With DD-r²SCANH, we obtain for B$_3$ON$_2$F (Pnma) an E$_g$^dir − E$_g$ (DD-r2SCANH) of 0.01 eV.

Calculations on AlBr (F-43m) with DD-r²SCANH with spin-orbit coupling yield an E$_g$^dir − E$_g$ (DD-r2SCANH) of 0.34 eV.

Calculations on Cs2GaTaSe4S (C2/m) with DD-r²SCANH with spin-orbit coupling yield an E$_g$^dir − E$_g$ (DD-r2SCANH) of 0.00 eV.

With DD-r²SCANH with spin-orbit coupling, we obtain for CuLuSe$_2$ (C2/m) an E$_g$^dir − E$_g$ (DD-r2SCANH) of 0.10 eV.

With DD-r²SCANH, we obtain for NdCsSe$_2$ (R-3m) (remark: 4f levels left out) an E$_g$^dir − E$_g$ (DD-r2SCANH) of 0.58 eV.

Calculations on NaGaH3 (P21/c) with DD-r²SCANH with spin-orbit coupling yield an E$_g$^dir − E$_g$ (DD-r2SCANH) of 0.28 eV.

With DD-r²SCANH, we obtain for CaAlSiN3 (Cc) an E$_g$^dir − E$_g$ (DD-r2SCANH) of 0.03 eV.

With DD-r²SCANH with spin-orbit coupling, we obtain for PbBa$_3$Se$_4$ (Pm-3m) an E$_g$^dir − E$_g$ (DD-r2SCANH) of 0.00 eV.

Calculations on Y$_2$BaO$_4$ (Pnma) with DD-r²SCANH with spin-orbit coupling yield an E$_g$^dir − E$_g$ (DD-r2SCANH) of 0.00 eV.

Calculations on ZnAl2Te4 (P-421m) with DD-r²SCANH with spin-orbit coupling yield an E$_g$^dir − E$_g$ (DD-r2SCANH) of 0.00 eV.

Calculations on In2SiSe4 (I222) with DD-r²SCANH with spin-orbit coupling yield an E$_g$^dir − E$_g$ (DD-r2SCANH) of 0.36 eV.

Calculations on LiSr2TcO6 (I4/m) with DD-r²SCANH with spin-orbit coupling yield an E$_g$^dir − E$_g$ (DD-r2SCANH) of 0.02 eV.